DFT results

Task: estimate the r²SCAN+U result for MnNiMg14O16 [Pmmm].
Answer: electrons per atom (filled shells, Ni 3d) 8.3, band centre from the valence band top (filled shells, Ni 3d) -3.83 eV, electrons per atom (filled shells, Mn 3d) 5.2, band centre from the valence band top (filled shells, Mn 3d) -2.62 eV, electrons per atom (filled shells, O 2p) 5.5 and band centre from the valence band top (filled shells, O 2p) -3.97 eV

Task: estimate the r²SCAN result for Sr2MgSi2O7 [P21/c].
Answer: electron mass (at 12° from [101]) 0.44 m_e, electron mass (along b) 0.45 m_e and electron mass (at 7° from [10−1]) 0.48 m_e